Simulation summary

the reaction Ni(tmeda)Cl2* + AlCl2* → Ni(tmeda)Cl* + AlCl3* on Al-terminated Ni2Al3(10-11) (tmeda: tetramethylethylenediamine) was studied in rev-vdW-DF2, where its breaking Ni-Cl bond distance at the TS equals 3.29 Å, its length of the forming Cl-Al bond in the transition state equals 3.35 Å, its magnitude of the TS imaginary frequency with the slab atoms held fixed equals 19 1/cm, its net Bader charge of the adsorbate at the transition state equals -3.70 e and its zero-point energy correction to the forward activation energy equals -0.01 eV.